r2SCAN-L predicts that B₄GaTi₃ (Pmmm, #47) has a density of states within about 0.2 eV of the Fermi energy of 0.344 states/eV per atom. SCAN predicts that Ge₅Pb₃ (Amm2, #38) (+0.75% biaxial strain in the (010) plane) has a density of states within about 0.2 eV of the Fermi energy of 0.192 states/eV per atom. r2SCAN gives ReV (Pm3̄m, #221) a density of states within about 0.2 eV of the Fermi energy of 0.443 states/eV per atom and a mean carrier speed at the Fermi energy of 5.245 10⁵ m/s. r2SCAN+SOC gives Al₂InZn₂ (I4/mmm, #139) a density of states within about 0.2 eV of the Fermi energy of 0.241 states/eV per atom. PBEsol gives Ag₂GeMg₂Si₃Sr₂ (C2, #5) a density of states within about 0.2 eV of the Fermi energy of 0.227 states/eV per atom, a Voigt–Reuss–Hill shear modulus of 46.13 GPa, an E_VRH of 112.1 GPa, a Poisson's ratio νH in the Hill approximation of 0.215, a longitudinal wave speed cL in a polycrystal of 5.153 km/s and a polycrystalline transverse sound velocity of 3.105 km/s. rev-vdW-DF2 gives Mn2FeNi (Pmm2) (at 4 GPa) a density of states within about 0.2 eV of the Fermi energy of 1.186 states/eV per atom and a mean carrier speed at the Fermi energy of 2.192 10⁵ m/s. TM gives Ti3S2Se4 (P-3m1) a density of states within about 0.2 eV of the Fermi energy of 0.240 states/eV per atom. PBEsol predicts that MgRu₄Zr (F4̄3m, #216) (+2% biaxial strain in the (001) plane) has a density of states within about 0.2 eV of the Fermi energy of 1.128 states/eV per atom, an energy relative to the unstrained structure of 5.646 meV/atom and a mean biaxial stress (tension positive) of 2.991 GPa. r2SCAN+SOC predicts that HfTa₂W₃ (Cmm2, #35) (on the lattice of TiTa2W3) has a density of states within about 0.2 eV of the Fermi energy of 0.840 states/eV per atom. HSE06 gives mitrofanovite Pt₃Te₄ a density of states within about 0.2 eV of the Fermi energy of 0.344 states/eV per atom. r2SCAN gives Ta4AuSiC2 (P-6m2) a density of states within about 0.2 eV of the Fermi energy of 0.381 states/eV per atom. HSE06 predicts that D022 Al₃Nb (-0.8% biaxial strain in the (110) plane) has a density of states within about 0.2 eV of the Fermi energy of 0.116 states/eV per atom, an energy relative to the unstrained structure of 2.266 meV/atom and a mean biaxial stress (tension positive) of -2.937 GPa. HSE06+D3(BJ) gives SSnTe (P6₃mc, #186) (+2% uniaxial strain along [1-100]) a density of states within about 0.2 eV of the Fermi energy of 0.098 states/eV per atom, an energy relative to the unstrained structure of 2.146 meV/atom and a uniaxial stress (+ tensile, − compressive) of 1.422 GPa. r2SCAN+D3(BJ)-ATM+SOC gives Hf₂N₄NbZr (P6̄m2, #187) a density of states within about 0.2 eV of the Fermi energy of 0.353 states/eV per atom. vdW-DF3-opt1 predicts that BaInPtSn₂ (Imm2, #44) has a density of states within about 0.2 eV of the Fermi energy of 0.416 states/eV per atom. optB86b-vdW predicts that B₂Fe₃Mn (Fmm2, #42) has a density of states within about 0.2 eV of the Fermi energy of 0.850 states/eV per atom, an electron spin polarization in an energy window around EF of -10.93 % and a maximum local spin moment of 1.944 μB. MN12-SX gives ZrNi4Ag (F-43m) (-1.2% biaxial strain in the (001) plane) a density of states within about 0.2 eV of the Fermi energy of 0.315 states/eV per atom. optB88-vdW predicts that Pt₂S₂Te₄Zr (P3m1, #156) (+1.5% biaxial strain in the (0001) plane) has a density of states within about 0.2 eV of the Fermi energy of 0.476 states/eV per atom, an energy relative to the unstrained structure of 4.186 meV/atom and a mean biaxial stress (tension positive) of 1.678 GPa. WC gives Y4RuNi3 (P4/mmm) a density of states within about 0.2 eV of the Fermi energy of 0.562 states/eV per atom. optPBE-vdW gives delta-Al₃Ni₂ (P3̄m1, #164) a density of states within about 0.2 eV of the Fermi energy of 0.273 states/eV per atom. HSE06 gives MoRu (P6̄m2, #187) a density of states within about 0.2 eV of the Fermi energy of 0.627 states/eV per atom and a mean carrier speed at the Fermi energy of 6.740 10⁵ m/s. PBEsol predicts that Al₃La (Pmmn, #59) has a density of states within about 0.2 eV of the Fermi energy of 0.366 states/eV per atom. HSE06 predicts that AgCaGaZn (F4̄3m, #216) has a density of states within about 0.2 eV of the Fermi energy of 0.331 states/eV per atom and a mean carrier speed at the Fermi energy of 8.900 10⁵ m/s. MS0 gives Y3ZnNiCuAl3 (P-6) (remark: doubtful: it relaxed to a cell whose proportions differ from the given one's by over 8%) a density of states within about 0.2 eV of the Fermi energy of 0.538 states/eV per atom. r2SCAN predicts that Sn₄Te₅Zn (I4, #79) has a density of states within about 0.2 eV of the Fermi energy of 0.113 states/eV per atom, a c11 of 49.77 GPa, a c12 of 68.50 GPa, a c13 of 1.80 GPa, a c33 of 57.71 GPa and a c44 of -38.76 GPa. PBEsol+SOC predicts that CaHgNi4 (F-43m) has a density of states within about 0.2 eV of the Fermi energy of 1.278 states/eV per atom and a maximum local spin moment of 0.049 μB. r2SCAN+D3(BJ) gives BiSb₃Tl₄ (I4/mmm, #139) (remark: doubtful: it relaxed to a cell whose proportions differ from the given one's by over 8%) a density of states within about 0.2 eV of the Fermi energy of 0.381 states/eV per atom. HSE06 predicts that S₂SeY₃ (P3̄m1, #164) has a density of states within about 0.2 eV of the Fermi energy of 0.424 states/eV per atom. r2SCAN gives GaIr₂Mn (P4/mmm, #123) a density of states within about 0.2 eV of the Fermi energy of 0.520 states/eV per atom, a mean carrier speed at the Fermi energy of 3.835 10⁵ m/s, an electron spin polarization in an energy window around EF of 76.08 % and a maximum local spin moment of 3.907 μB. optB86b-vdW gives PPdSc (P6̄2m, #189) a density of states within about 0.2 eV of the Fermi energy of 0.179 states/eV per atom. rev-vdW-DF2 predicts that CFeSe₂Ta (P3m1, #156) has a density of states within about 0.2 eV of the Fermi energy of 0.418 states/eV per atom. vdW-DF3-opt1 gives CuGeZn (F4̄3m, #216) a density of states within about 0.2 eV of the Fermi energy of 0.309 states/eV per atom and a mean carrier speed at the Fermi energy of 10.92 10⁵ m/s.